Calculated properties

1. Ru5Ge (space group P2/m), +2% strain along [010], no Poisson relaxation: SOGGA electronic DOS in a window of about ±0.2 eV centered on the Fermi energy 1.065 states/eV per atom, energy relative to the unstrained structure 6.746 meV per atom, applied uniaxial stress (σ > 0 for tension) 8.124 GPa
2. Y2ZnPd3 (space group R-3m): DFT (PBEsol) mass per unit volume 8.620 g/cm^3, average distance from each atom to its closest neighbor 2.729 Å, lattice parameter a 5.514 Å, c-axis lattice parameter 12.34 Å, avg. NN distance at the Pd site (6 neighbors) 2.705 Å
3. TaN (space group P-62m): HSEsol calculated E_gap 0.0 eV [measured: band gap = 0 eV (ε, hexagonal, a metal, no gap)]
4. Zr2NbIr (space group Ama2): DFT-LDA formation enthalpy -0.4 eV/atom